CuZnSb in No. 63, lattice fixed to that of CuZnBi; r²SCAN+rVV10; mean nearest-neighbour distance 2.604 Å; mean Sb-site bond distance (CN = 6) 2.906 Å
CaRuO4 in No. 88, under biaxial strain of +1% in the (001) plane, other dimensions fixed; DFT-HSE06; mean nearest-neighbour distance 1.883 Å; minimum first-shell coordination distance d_min of O 1.762 Å; longest center-to-vertex distance in the O coordination polyhedron 1.762 Å